Relaxed structures from a DFT study of an adlayer of NiCp on Al-terminated Ni2Al3(10-11)

They can include metastable forms and reference structures, such as a clean host or a free molecule. Learned potentials proposed many of the starting structures, and made any amorphous part.

A slab (Al60C30H30Ni36), relaxed in rev-vdW-DF2 with the first 50 atoms held:
156
Lattice="11.7163 0 0 -5.5533 10.3166 0 0 0 27.5" pbc="T T F"
Al 5.361 1.13 6
Al 1.908 3.193 6
Al -1.546 5.256 6
Al 6.716 7.32 6
Al 3.262 9.383 6
Al 2.685 0.572 6.107
Al 8.154 1.882 6.054
Al -0.769 2.635 6.107
Al 4.7 3.946 6.054
Al 7.493 4.698 6.107
Al 1.246 6.009 6.054
Al 4.039 6.762 6.107
Al -2.208 8.072 6.054
Al 0.585 8.825 6.107
Al 6.055 10.136 6.054
Ni 9.837 0.777 7.418
Ni 6.383 2.841 7.418
Ni 2.929 4.904 7.418
Ni -0.524 6.967 7.418
Ni -3.978 9.031 7.418
Ni 7.162 0.221 7.528
Ni 3.708 2.284 7.528
Ni 0.254 4.348 7.528
Ni -3.2 6.411 7.528
Ni 5.063 8.474 7.528
Al 2.598 0.427 8.839
Al -0.856 2.49 8.839
Al 7.407 4.553 8.839
Al 3.953 6.617 8.839
Al 0.499 8.68 8.839
Al 5.391 1.179 8.892
Al 8.184 1.932 8.946
Al 1.937 3.243 8.892
Al 4.73 3.995 8.946
Al -1.517 5.306 8.892
Al 1.276 6.059 8.946
Al 6.746 7.369 8.892
Al -2.178 8.122 8.946
Al 3.292 9.433 8.892
Al 6.085 10.185 8.946
Ni 7.074 0.074 10.257
Ni 3.62 2.138 10.257
Ni 0.166 4.201 10.257
Ni -3.287 6.264 10.257
Ni 4.975 8.328 10.257
Ni 0.945 1.582 10.366
Ni 9.207 3.645 10.366
Ni 5.753 5.708 10.366
Ni 2.299 7.771 10.366
Ni -1.155 9.835 10.366
Al -2.245 7.977 11.634
Al 6.002 10.054 11.631
Al 2.621 0.456 11.703
Al 8.092 1.796 11.66
Al -0.844 2.511 11.699
Al 4.637 3.856 11.672
Al 7.433 4.593 11.721
Al 1.187 5.898 11.685
Al 3.982 6.672 11.748
Al 6.792 7.423 11.737
Al 0.527 8.732 11.721
Al 5.401 1.216 11.817
Al 1.962 3.273 11.796
Al -1.509 5.333 11.814
Al 3.315 9.481 11.773
Ni 2.189 7.602 13.138
Ni 9.901 0.868 13.213
Ni 0.846 1.41 13.151
Ni 6.433 2.958 13.241
Ni 9.114 3.457 13.169
Ni 2.985 4.981 13.2
Ni 5.655 5.551 13.157
Ni -0.458 7.057 13.157
Ni -3.911 9.133 13.202
Ni -1.263 9.649 13.168
Al 6.687 7.326 14.408
Al -2.316 7.839 14.413
Al 5.936 9.907 14.401
Al 2.73 0.615 14.476
Al 8.024 1.691 14.483
Al -0.725 2.689 14.478
Al 1.92 3.173 14.507
Al 4.61 3.75 14.53
Al 7.539 4.721 14.486
Al 0.556 8.806 14.544
Al 3.287 9.351 14.476
Al 5.395 1.103 14.552
Al -1.525 5.268 14.566
Al 1.14 5.92 14.608
Al 3.968 6.69 14.587
Ni 2.954 4.904 15.927
Ni 7.322 0.017 15.977
Ni 0.278 4.151 15.996
Ni -3.383 6.409 15.963
Ni 2.09 7.702 16.002
H 10.285 1.828 16.071
Ni 3.603 2.147 16.075
H -0.563 8.053 16.413
H -1.654 9.819 16.574
C -0.742 2.426 16.728
H 5.684 7.166 16.702
H 9.566 0.462 16.836
H -0.804 5.523 16.927
H 0.984 0.97 16.978
H -4.141 9.025 16.977
H 6.003 1.203 17.05
C 6.68 6.984 17.089
C 0.202 7.578 17.058
H 4.28 8.23 17.065
C 3.916 0.289 17.332
C -4.038 7.983 17.267
C 0.206 1.568 17.45
C 3.266 10.21 17.397
C -0.217 6.24 17.523
H 9.292 3.667 17.552
C 7.19 5.748 17.616
C 5.136 0.992 17.698
H 6.662 4.805 17.689
C 3.993 5.351 17.739
C 3.63 8.818 17.705
C -1.54 3.075 17.771
H 5.272 3.513 17.811
C 4.287 3.959 17.753
C 3.061 3.237 17.86
C 1.996 4.209 17.858
C 2.589 5.512 17.867
H 4.708 6.15 17.852
C -2.923 7.381 17.909
C -3.231 6.014 18.131
H 2.106 6.454 18.093
H 0.988 3.974 18.19
H -2.022 7.895 18.227
H 2.928 2.252 18.302
C 0.469 8.31 18.294
H 0.742 9.357 18.346
C 3.176 0.14 18.563
C 8.368 0.454 18.649
H -2.586 5.311 18.641
H -3.337 9.964 18.681
H 8.06 1.487 18.787
C 0.029 1.763 18.8
C -0.117 6.188 18.892
C -1.052 2.691 19
C 5.095 1.278 19.061
C 3.395 8.598 19.06
C 0.318 7.469 19.37
H -0.344 5.324 19.517
C 3.883 0.751 19.588
H 0.629 1.32 19.594
H 5.851 1.819 19.629
H 3.57 7.671 19.604
C 2.877 9.793 19.631
H -1.429 3.012 19.971
H 0.496 7.73 20.413
H 3.557 0.833 20.625
H 2.573 9.913 20.671
